First-principles data

Crystal; Case; Method; Cl local vibrational mode (LVM) frequency, lowest of three, host frozen [cm⁻¹]; Second lowest of the three Cl normal-mode frequencies in a rigid host [cm⁻¹]; Frequency ν of the stiffest of the three localized Cl modes with the host held fixed [cm⁻¹]
Cl_ad on NiAl(100) (Al termination); Cl areal density 1.5 nm⁻², minimum-energy site; rev-vdW-DF2; 30; 46; 290